Relaxed structures from a DFT study of Cu on Al's site at the Al core of the 30° Shockley partial in AlAs (F-43m)

They can include metastable forms and reference structures, such as a clean host or a free molecule. Learned potentials proposed many of the starting structures, and made any amorphous part.

The defect in the dipole's cell (Al287As288Cu, charge +2), relaxed in r2SCAN:
576
Lattice="21.4726 -19.6914 0.9582 20.3661 19.6914 -0.876 0 0 16.0645" pbc="T T T"
As 12.512 9.409 -0.37
Al 14.846 10.226 -0.263
Al 28.769 10.237 -0.323
As 14.869 12.695 -0.258
As 17.218 6.142 -0.199
As 24.188 6.134 -0.155
Al 19.541 6.954 -0.163
Al 26.493 6.96 -0.204
As 19.512 9.412 -0.193
As 26.464 9.41 -0.231
Al 21.832 10.225 -0.184
As 21.831 12.684 -0.166
Al 17.204 13.509 -0.183
Al 24.146 13.499 -0.191
As 21.949 2.856 -0.064
Al 17.289 3.687 -0.124
Al 24.252 3.68 -0.074
As 17.264 15.972 -0.117
As 24.167 15.957 -0.125
Al 19.602 16.804 -0.083
Al 15.245 0.416 0.047
As 12.998 -0.46 0.126
As 19.777 -0.413 0.067
Al 22.086 0.402 0.067
As 24.6 -3.688 0.228
Al 19.91 -2.868 0.178
As 26.826 -0.411 0.152
Al 29.134 0.466 0.236
Al 13.019 -2.922 0.275
Al 26.923 -2.875 0.288
As 29.337 -6.97 0.404
As 31.688 -3.622 0.442
Al 10.745 -6.304 0.452
Al 31.661 -6.112 0.502
As 10.78 -3.895 0.459
As 8.403 -7.015 0.578
Al 6.101 -2.904 0.693
Al 34.052 -2.81 0.732
As 6.144 -0.432 0.831
As 34.102 -0.357 0.92
Al 3.904 0.441 0.928
As 41.253 -0.422 1.013
Al 38.955 0.414 1.051
As 4.235 2.882 1.183
Al 6.597 3.679 1.26
Al 34.559 3.813 1.439
As 6.653 6.139 1.368
As 34.61 6.247 1.485
Al 8.999 6.921 1.557
Al 11.345 10.244 1.617
As 9.594 -0.615 1.745
As 11.443 2.815 1.664
As 32.309 3.014 1.737
As 13.708 6.134 1.715
Al 29.946 7.036 1.67
As 29.938 9.473 1.674
Al 13.767 3.675 1.791
As 27.661 6.159 1.799
Al 16.039 6.953 1.794
As 16.02 9.415 1.758
As 22.992 9.407 1.823
Al 18.348 10.229 1.812
Al 25.304 10.224 1.785
As 18.361 12.691 1.827
As 25.297 12.678 1.803
As 18.463 2.863 1.909
As 25.415 2.86 1.941
Al 20.778 3.679 1.931
Al 27.702 3.706 1.889
As 20.709 6.135 1.856
Al 23.023 6.951 1.851
Al 20.685 13.508 1.851
As 20.735 15.969 1.919
Al 23.056 16.802 1.909
Al 21.084 -15.983 2.13
As 16.318 -0.412 2.11
As 23.262 -0.423 2.086
Al 11.787 0.401 2.052
Al 18.622 0.411 2.075
Al 25.556 0.407 2.089
Cu 32.315 0.709 2.1
As 18.768 -16.817 2.154
As 21.147 -13.524 2.223
Al 23.471 -12.708 2.241
As 21.086 -3.688 2.195
Al 16.445 -2.868 2.213
Al 23.401 -2.878 2.212
Al 16.552 -12.658 2.28
As 16.543 -10.211 2.315
As 23.493 -10.247 2.278
Al 18.857 -9.407 2.274
Al 25.821 -9.438 2.329
As 18.83 -6.953 2.264
As 25.815 -6.973 2.312
Al 14.185 -6.157 2.341
Al 21.146 -6.144 2.255
As 14.145 -3.701 2.303
As 28.118 -3.692 2.32
As 30.297 -0.401 2.34
Al 28.143 -6.16 2.389
Al 9.564 -3.015 2.384
Al 30.449 -2.857 2.413
As 30.494 -10.291 2.477
Al 11.895 -9.435 2.452
As 11.883 -6.992 2.485
As 32.835 -6.966 2.529
Al 7.24 -6.208 2.601
Al 35.172 -6.159 2.691
As 7.253 -3.758 2.652
As 35.221 -3.687 2.737
Al 7.494 0.411 2.721
Al 37.573 -2.878 2.844
As 2.83 -0.425 2.943
Al 35.418 0.439 2.927
As 37.723 -0.412 3.005
Al 0.54 0.42 2.981
As 7.819 2.819 3.255
As 35.691 2.876 3.37
Al 33.433 7.022 3.51
Al 10.19 3.583 3.605
As 10.182 6.067 3.594
As 12.513 9.407 3.648
Al 31.107 3.879 3.654
As 31.098 6.296 3.674
Al 12.512 6.929 3.701
Al 28.777 10.254 3.701
As 14.949 2.856 3.84
As 17.213 6.135 3.819
Al 26.495 6.972 3.808
As 19.514 9.411 3.824
As 26.47 9.423 3.786
Al 14.844 10.231 3.752
Al 21.835 10.228 3.833
As 14.863 12.703 3.753
Al 17.197 13.513 3.831
Al 24.161 13.51 3.826
As 28.868 2.883 3.888
Al 17.279 3.676 3.897
Al 24.251 3.683 3.939
As 24.192 6.138 3.862
Al 19.538 6.951 3.856
As 21.843 12.69 3.851
As 17.248 15.978 3.894
As 24.213 15.974 3.89
Al 19.583 16.804 3.932
As 21.951 2.858 3.953
As 22.222 -16.813 4.133
As 19.808 -0.417 4.082
As 26.654 -0.44 4.141
Al 15.092 0.409 4.085
Al 22.105 0.406 4.085
Al 17.625 -15.976 4.174
Al 24.555 -15.987 4.156
Al 19.994 -12.698 4.239
As 17.614 -3.691 4.218
As 24.575 -3.705 4.242
Al 19.92 -2.872 4.195
As 12.753 -0.427 4.189
Al 28.907 0.417 4.154
As 17.677 -13.517 4.268
As 24.626 -13.528 4.252
Al 26.96 -12.719 4.325
As 26.991 -10.254 4.35
As 20.005 -10.239 4.279
Al 15.381 -9.414 4.335
Al 22.326 -9.427 4.283
As 15.359 -6.965 4.333
As 22.307 -6.969 4.272
Al 24.63 -6.164 4.305
Al 17.668 -6.146 4.275
Al 12.961 -2.88 4.296
Al 26.893 -2.891 4.29
As 13.072 -10.235 4.426
As 29.336 -6.971 4.418
As 31.695 -3.651 4.443
Al 29.326 -9.449 4.461
Al 10.69 -6.141 4.478
Al 31.667 -6.136 4.515
As 10.646 -3.653 4.49
As 8.395 -6.988 4.601
Al 6.173 -2.903 4.706
Al 34.048 -2.865 4.733
As 6.426 -0.437 4.801
Al 32.063 0.662 4.822
As 34.253 -0.392 4.949
Al 4.083 0.409 4.918
As 41.179 -0.421 5.03
Al 38.885 0.425 5.046
As 4.264 2.865 5.191
Al 6.614 3.669 5.259
Al 34.558 3.759 5.382
As 6.662 6.133 5.373
As 34.585 6.201 5.49
As 32.252 2.973 5.597
Al 9.004 6.921 5.566
Al 11.346 10.242 5.635
As 11.401 2.786 5.705
As 13.697 6.116 5.736
Al 29.941 7.034 5.7
As 29.937 9.47 5.702
Al 13.745 3.651 5.818
As 27.655 6.163 5.817
Al 16.031 6.945 5.81
As 16.016 9.411 5.771
As 22.991 9.405 5.84
Al 18.345 10.228 5.826
Al 25.303 10.22 5.804
As 18.359 12.692 5.839
As 25.293 12.672 5.826
As 18.468 2.862 5.924
Al 20.781 3.679 5.948
Al 27.693 3.712 5.87
As 20.71 6.134 5.872
Al 23.024 6.95 5.868
Al 20.685 13.51 5.862
As 20.735 15.973 5.925
Al 23.058 16.808 5.91
As 25.41 2.86 5.96
Al 21.071 -15.982 6.148
As 16.335 -0.42 6.066
As 23.245 -0.426 6.128
As 30.249 -0.379 6.125
Al 18.632 0.41 6.063
Al 25.534 0.408 6.135
As 18.749 -16.814 6.168
As 21.14 -13.524 6.239
As 21.082 -3.693 6.219
Al 16.444 -2.874 6.213
Al 23.396 -2.882 6.234
Al 16.533 -12.682 6.288
Al 23.465 -12.702 6.258
As 16.532 -10.23 6.335
As 23.491 -10.243 6.294
Al 18.848 -9.418 6.292
Al 25.82 -9.436 6.347
As 18.823 -6.962 6.287
As 25.816 -6.971 6.327
Al 14.188 -6.164 6.341
Al 21.14 -6.151 6.275
As 14.145 -3.71 6.281
As 28.115 -3.689 6.325
Al 11.664 0.388 6.272
Al 11.894 -9.442 6.434
As 11.884 -7 6.432
Al 28.145 -6.159 6.402
Al 30.436 -2.843 6.365
As 30.496 -10.291 6.49
As 32.837 -6.968 6.549
Al 7.236 -6.219 6.635
Al 9.538 -3.012 6.624
Al 35.174 -6.161 6.71
As 7.232 -3.773 6.709
As 35.218 -3.682 6.762
Al 37.573 -2.88 6.864
As 2.843 -0.415 6.889
Al 0.541 0.421 6.948
Al 7.367 0.435 6.943
As 37.707 -0.41 7.039
Al 35.426 0.482 7.02
As 9.542 -0.607 7.247
As 7.781 2.854 7.291
As 35.653 2.909 7.383
Al 33.435 7.018 7.518
Al 10.167 3.602 7.635
Al 31.103 3.758 7.641
As 10.174 6.081 7.612
As 31.127 6.199 7.667
Al 12.509 6.932 7.718
As 12.513 9.409 7.665
Al 28.77 10.235 7.727
As 17.219 6.142 7.834
Al 26.49 6.96 7.83
As 19.512 9.412 7.839
As 26.464 9.41 7.807
Al 14.846 10.231 7.767
Al 21.832 10.225 7.849
As 14.866 12.704 7.77
Al 17.202 13.514 7.846
Al 24.146 13.499 7.843
As 14.972 2.857 7.854
As 28.85 2.894 7.893
Al 17.291 3.687 7.911
As 24.187 6.134 7.883
Al 19.542 6.954 7.871
As 21.831 12.684 7.866
As 17.258 15.982 7.909
As 24.166 15.957 7.907
Al 19.598 16.809 7.946
As 21.948 2.855 7.974
Al 24.25 3.681 7.96
As 22.224 -16.814 8.14
As 19.772 -0.416 8.109
As 26.762 -0.426 8.14
Al 15.246 0.416 8.083
Al 22.079 0.401 8.117
Al 29.035 0.461 8.091
Al 17.614 -15.973 8.187
Al 24.56 -15.989 8.16
As 17.596 -3.688 8.236
Al 19.907 -2.871 8.214
As 12.999 -0.461 8.161
As 17.67 -13.517 8.283
As 24.627 -13.53 8.259
Al 19.99 -12.698 8.255
Al 26.965 -12.728 8.335
As 20.006 -10.24 8.294
Al 22.327 -9.426 8.3
As 22.314 -6.966 8.288
Al 24.637 -6.158 8.321
Al 17.655 -6.145 8.292
As 24.59 -3.696 8.258
Al 13.019 -2.923 8.309
Al 26.911 -2.886 8.303
As 26.994 -10.26 8.364
As 13.051 -10.226 8.439
Al 15.369 -9.417 8.35
As 15.341 -6.963 8.352
As 29.336 -6.969 8.433
As 31.677 -3.623 8.436
Al 29.328 -9.45 8.476
Al 10.745 -6.306 8.488
Al 31.663 -6.122 8.524
As 10.781 -3.896 8.494
As 8.403 -7.017 8.622
Al 6.1 -2.903 8.726
Al 34.042 -2.896 8.775
As 6.142 -0.431 8.862
As 34.299 -0.419 9.036
As 41.223 -0.415 9.038
Al 3.902 0.442 8.956
Al 38.919 0.424 9.065
As 4.234 2.883 9.214
Al 6.597 3.68 9.291
Al 34.593 3.786 9.436
As 6.653 6.14 9.4
As 34.592 6.219 9.509
Al 32.251 0.656 9.595
Al 8.999 6.922 9.589
As 11.443 2.815 9.696
As 32.271 3.035 9.679
As 13.708 6.134 9.748
Al 29.966 6.984 9.704
As 29.949 9.431 9.71
Al 11.344 10.246 9.65
As 9.593 -0.615 9.778
Al 13.766 3.675 9.824
As 27.666 6.153 9.833
Al 16.038 6.954 9.825
As 16.019 9.417 9.787
Al 18.347 10.23 9.842
Al 25.304 10.222 9.822
As 25.296 12.676 9.837
As 18.466 2.862 9.945
Al 27.703 3.706 9.91
As 20.709 6.135 9.891
Al 23.023 6.951 9.888
As 22.991 9.407 9.857
As 18.359 12.693 9.856
Al 20.684 13.51 9.881
As 20.733 15.972 9.947
Al 23.055 16.804 9.938
As 25.423 2.854 9.977
Al 20.781 3.679 9.969
As 16.319 -0.414 10.147
As 23.286 -0.423 10.129
Al 11.786 0.401 10.085
Al 18.623 0.41 10.116
Al 25.589 0.404 10.135
As 18.744 -16.812 10.179
Al 21.072 -15.984 10.158
As 21.089 -3.689 10.229
Al 16.444 -2.871 10.247
Al 23.406 -2.879 10.248
As 30.2 -0.414 10.18
As 21.14 -13.525 10.253
Al 16.543 -12.675 10.307
Al 23.467 -12.709 10.272
As 16.535 -10.226 10.346
As 23.492 -10.247 10.31
Al 18.851 -9.414 10.305
As 18.827 -6.959 10.297
As 25.817 -6.971 10.343
Al 21.144 -6.147 10.288
As 14.145 -3.706 10.336
As 28.117 -3.691 10.345
Al 25.821 -9.437 10.361
Al 14.184 -6.164 10.374
Al 28.146 -6.163 10.42
Al 9.563 -3.015 10.418
Al 30.45 -2.885 10.408
As 30.494 -10.289 10.509
Al 11.898 -9.451 10.483
As 11.883 -7.005 10.518
As 32.833 -6.959 10.562
Al 7.239 -6.207 10.637
Al 35.176 -6.173 10.732
As 7.252 -3.757 10.686
As 35.224 -3.697 10.791
Al 7.492 0.412 10.752
Al 37.581 -2.889 10.884
As 2.825 -0.423 10.969
Al 0.535 0.423 11.003
As 37.758 -0.421 11.064
Al 35.497 0.478 11.09
As 7.818 2.82 11.286
As 35.672 2.912 11.425
Al 10.189 3.584 11.637
As 10.181 6.068 11.626
Al 33.448 7 11.554
Al 31.11 3.774 11.749
As 31.132 6.205 11.707
Al 12.511 6.931 11.733
As 12.511 9.409 11.681
Al 28.783 10.238 11.729
Al 26.502 6.962 11.848
As 26.473 9.415 11.819
Al 14.845 10.225 11.784
As 14.866 12.694 11.791
As 14.948 2.855 11.872
As 28.863 2.884 11.931
Al 17.278 3.677 11.929
As 17.212 6.135 11.85
As 24.197 6.134 11.897
Al 19.536 6.952 11.887
As 19.511 9.412 11.855
Al 21.832 10.23 11.865
As 21.841 12.691 11.881
Al 17.2 13.507 11.864
Al 24.159 13.512 11.857
As 17.254 15.971 11.93
As 24.211 15.976 11.921
As 21.963 2.857 11.989
Al 24.266 3.679 11.98
Al 19.589 16.802 11.965
As 19.825 -0.415 12.118
Al 15.089 0.408 12.117
Al 22.129 0.405 12.128
As 22.215 -16.81 12.16
Al 17.629 -15.967 12.212
Al 24.551 -15.985 12.185
Al 19.924 -2.871 12.229
As 12.751 -0.43 12.221
As 26.766 -0.428 12.176
Al 29.039 0.454 12.188
As 17.674 -13.511 12.303
As 24.624 -13.526 12.282
Al 19.995 -12.694 12.272
As 20.006 -10.236 12.311
Al 22.328 -9.423 12.315
As 22.313 -6.963 12.304
Al 24.638 -6.157 12.338
Al 17.668 -6.148 12.308
As 17.617 -3.692 12.251
As 24.592 -3.694 12.275
Al 12.96 -2.883 12.328
Al 26.915 -2.888 12.329
Al 26.959 -12.718 12.356
As 26.992 -10.251 12.382
Al 15.381 -9.423 12.369
As 15.358 -6.972 12.365
As 13.072 -10.255 12.458
Al 29.327 -9.445 12.494
As 29.338 -6.965 12.452
Al 10.689 -6.146 12.508
Al 31.667 -6.122 12.547
As 10.646 -3.658 12.521
As 31.688 -3.623 12.475
As 8.397 -7.001 12.63
Al 6.17 -2.9 12.737
Al 34.06 -2.892 12.807
As 6.424 -0.434 12.831
Al 4.081 0.411 12.946
As 34.332 -0.42 13.07
As 41.205 -0.424 13.063
Al 38.923 0.429 13.101
As 4.262 2.867 13.22
Al 6.613 3.67 13.29
As 6.661 6.134 13.404
Al 34.607 3.781 13.497
As 34.6 6.218 13.547
Al 9.003 6.922 13.598
As 11.399 2.786 13.737
Al 29.962 7.002 13.733
As 29.946 9.445 13.722
Al 11.344 10.249 13.667
As 32.292 3.027 13.76
Al 13.743 3.651 13.849
As 13.696 6.116 13.767
Al 16.03 6.944 13.842
As 16.016 9.408 13.805
Al 25.302 10.219 13.833
Al 32.352 0.64 13.89
As 20.71 6.135 13.902
As 27.669 6.15 13.853
Al 23.024 6.951 13.898
As 22.99 9.406 13.87
Al 18.345 10.225 13.858
As 18.36 12.689 13.873
As 25.292 12.672 13.855
Al 20.685 13.509 13.895
Al 23.059 16.808 13.942
As 18.469 2.863 13.954
As 25.433 2.854 14
Al 20.782 3.68 13.978
Al 27.719 3.7 13.953
As 20.737 15.971 13.958
As 16.335 -0.419 14.095
Al 18.633 0.41 14.091
As 18.749 -16.807 14.205
Al 21.073 -15.979 14.18
Al 16.444 -2.874 14.244
As 23.302 -0.418 14.161
Al 25.613 0.405 14.182
As 21.142 -13.52 14.271
Al 16.547 -12.672 14.334
Al 23.467 -12.7 14.29
As 23.493 -10.24 14.326
Al 18.854 -9.411 14.326
As 18.829 -6.955 14.319
Al 21.147 -6.144 14.308
As 14.146 -3.711 14.312
As 21.093 -3.686 14.251
Al 23.41 -2.875 14.268
As 30.231 -0.409 14.252
Al 11.661 0.388 14.303
As 16.538 -10.222 14.371
Al 25.822 -9.433 14.38
As 25.818 -6.968 14.36
Al 14.189 -6.166 14.372
Al 28.147 -6.159 14.44
As 28.121 -3.688 14.368
As 30.495 -10.29 14.523
Al 11.897 -9.447 14.465
As 11.885 -7.004 14.461
Al 30.455 -2.881 14.452
As 32.833 -6.959 14.584
Al 7.235 -6.219 14.659
As 7.231 -3.773 14.737
Al 9.537 -3.012 14.654
Al 35.177 -6.172 14.75
As 35.227 -3.706 14.816
Al 37.581 -2.89 14.905
As 2.855 -0.416 14.922
Al 0.557 0.421 14.986
Al 7.365 0.436 14.974
As 37.779 -0.427 15.089
Al 35.508 0.441 15.177
As 9.54 -0.607 15.277
As 7.78 2.854 15.322
As 35.687 2.896 15.471
As 10.173 6.08 15.644
Al 33.438 7.039 15.575
Al 10.166 3.602 15.666
As 31.129 6.23 15.727
Al 12.508 6.932 15.749
Al 31.151 3.792 15.84
As 14.971 2.858 15.885
As 28.892 2.89 15.964
As 22.228 -16.812 16.171
Al 17.627 -15.969 16.239
Al 24.562 -15.988 16.191
As 17.683 -13.512 16.324
As 24.629 -13.529 16.291
Al 19.999 -12.693 16.29
As 20.012 -10.235 16.328
Al 22.332 -9.421 16.333
As 22.319 -6.961 16.321
Al 17.659 -6.14 16.324
As 17.599 -3.683 16.267
Al 26.965 -12.728 16.367
As 26.994 -10.259 16.396
Al 15.373 -9.407 16.386
As 15.344 -6.954 16.384
Al 24.642 -6.151 16.355
As 13.055 -10.208 16.475
Al 29.327 -9.449 16.51
